Computed values

Task: estimate the DFT (PBEsol) result for tetragonal CsNa2AsO4 in I-42m (remark: doubtful).
Answer: hole mass (harmonic mean over directions) 1.824 m_e

Q: What does SCAN give for monoclinic K2Li2HfS4 in C2/m?
A: The volume is 21.1 Å³/atom.

Q: What does WC give for hexagonal Sc3PtCu2Al3 in P-62m?
A: The theoretical band gap is 0.00 eV.

Q: What does MN12-L give for orthorhombic Ta3Pd in Cmmm (at p = 8 GPa)?
A: The theoretical band gap is 0.00 eV.

Task: estimate the SevenNet-l3i5 (machine-learned potential) result for monoclinic InAsO4 in P21/c.
Answer: lowest optical phonon at the zone centre (negative if imaginary) 99.64 cm⁻¹

Task: estimate the HSE06+D3(BJ) result for trigonal InBi4Se7 in P-3m1 (ε_biax = +1% in the (0001) plane).
Answer: theoretical band gap 0.00 eV

Task: estimate the HSE06 hybrid DFT result for BeTl2GeTe4 in Fmm2.
Answer: theoretical smallest direct gap 0.629 eV

Q: What does PET-OMat-S (machine-learned potential) give for monoclinic Na4GaCl5 in C2/m?
A: The lowest optical phonon at the zone centre (negative if imaginary) is 54.52 cm⁻¹.

Task: estimate the r2SCAN meta-GGA result for cubic Ta2MoOs in Fm-3m ((111) in-plane biaxial strain of +4.5%, no out-of-plane cell relaxation).
Answer: density of states within about 0.2 eV of the Fermi level 0.213 states/eV per atom, mean Fermi velocity 4.492 10⁵ m/s, energy relative to the unstrained cell 115.6 meV/atom and mean in-plane stress, positive in tension 22.88 GPa

Task: estimate the r2SCAN meta-GGA result for hexagonal GeAs2O7 in P63/m (in the SiAs2O7 lattice).
Answer: mean electron effective mass 0.45 m_e

Q: What does DFT-LDA give for tetragonal Cs2SnH5F in I4mm?
A: The volume is 17.7 Å³/atom.

Q: What does r2SCAN meta-GGA give for tetragonal CoRuCuAl2 in P4mm (sheared by +5.4% between the [001] and [100] axes)?
A: The density of states within about 0.2 eV of the Fermi level is 0.658 states/eV per atom, the energy relative to the unstrained cell is 15.31 meV/atom and the shear stress is 7.363 GPa.